First-principles data

[DFT (r2SCAN)] Sr2GaSbO6 (space group Fm-3m) (remark: has imaginary modes): optical dielectric constant = 3.93, refr. index = 1.98, linear birefringence = 0.000, optical reflectivity at photon energies below E_g = 0.109, α_el = 14.4 Å³ per formula unit, highest polar longitudinal optical phonon frequency = 778 cm⁻¹
[hybrid DFT (HSE06)] La3Re2O9 (space group P-1): optical dielectric constant = 5.11, refr. index = 2.26, linear birefringence = 0.120, optical reflectivity at photon energies below E_g = 0.150, α_el = 26.9 Å³ per formula unit
[hybrid DFT (HSE06)] Rh3FeZn2O8 (space group No. 166): optical dielectric constant = 5.47, refr. index = 2.34, linear birefringence = 0.070, optical reflectivity at photon energies below E_g = 0.161, α_el = 21.9 Å³ per formula unit
[hybrid DFT (HSE06)] SnMnMgLaO6 (space group No. 7): optical dielectric constant = 4.35, refr. index = 2.09, linear birefringence = 0.117, optical reflectivity at photon energies below E_g = 0.124, α_el = 15.1 Å³ per formula unit
[hybrid DFT (HSE06)] MgInGaO4 (space group R3m): optical dielectric constant = 3.50, refr. index = 1.87, linear birefringence = 0.057, optical reflectivity at photon energies below E_g = 0.092, α_el = 8.81 Å³ per formula unit
[hybrid DFT (HSE06)] NiRhNbO6 (space group P42nm): optical dielectric constant = 11.3, refr. index = 3.35, linear birefringence = 0.142, optical reflectivity at photon energies below E_g = 0.292, α_el = 17.9 Å³ per formula unit
[hybrid DFT (HSE06)] 1:2 ordered perovskite barium calcium tantalate: optical dielectric constant = 4.00, refr. index = 2.00, linear birefringence = 0.029, optical reflectivity at photon energies below E_g = 0.111, α_el = 26.4 Å³ per formula unit
[hybrid DFT (HSE06)] AgYBaSe3 (space group No. 63): optical dielectric constant = 6.33, refr. index = 2.52, linear birefringence = 0.121, optical reflectivity at photon energies below E_g = 0.186, α_el = 24.4 Å³ per formula unit
[hybrid DFT (HSE06)] Ba4SbAsO (space group No. 107): optical dielectric constant = 7.41, refr. index = 2.72, linear birefringence = 0.049, optical reflectivity at photon energies below E_g = 0.214, α_el = 39.3 Å³ per formula unit
[hybrid DFT (HSE06)] AlLaTe2 (space group No. 6): optical dielectric constant = 14.9, refr. index = 3.86, linear birefringence = 0.825, optical reflectivity at photon energies below E_g = 0.346, α_el = 23.0 Å³ per formula unit
[hybrid DFT (HSE06)] In6Ba4O13 (space group No. 45): optical dielectric constant = 4.04, refr. index = 2.01, linear birefringence = 0.047, optical reflectivity at photon energies below E_g = 0.113, α_el = 43.6 Å³ per formula unit
[r2SCAN and r2SCAN+rVV10] WBa4N4Cl2 (space group No. 11): optical dielectric constant = 4.05, ionic contribution to the dielectric constant = 8.17, refr. index = 2.01, linear birefringence = 0.103, optical reflectivity at photon energies below E_g = 0.113, α_el = 32.8 Å³ per formula unit
[DFT (r2SCAN)] cadmium tetrahydroborate (space group No. 102) (remark: has imaginary modes): optical dielectric constant = 2.97, refr. index = 1.72, linear birefringence = 0.024, optical reflectivity at photon energies below E_g = 0.071, α_el = 9.88 Å³ per formula unit, highest polar longitudinal optical phonon frequency = 2548 cm⁻¹
[r2SCAN and r2SCAN+rVV10] Cd2HgSe3 (space group No. 9): optical dielectric constant = 8.32, ionic contribution to the dielectric constant = 5.56, refr. index = 2.88, linear birefringence = 0.018, optical reflectivity at photon energies below E_g = 0.235, α_el = 29.0 Å³ per formula unit
[r2SCAN+U and HSE06] NbMnLaSrO6 (space group No. 7): optical dielectric constant = 4.45, ionic contribution to the dielectric constant = 26.4, refr. index = 2.11, linear birefringence = 0.024, optical reflectivity at photon energies below E_g = 0.127, α_el = 16.9 Å³ per formula unit
[hybrid DFT (HSE06)] InZnON (space group No. 29): optical dielectric constant = 5.35, refr. index = 2.31, linear birefringence = 0.119, optical reflectivity at photon energies below E_g = 0.157, α_el = 7.73 Å³ per formula unit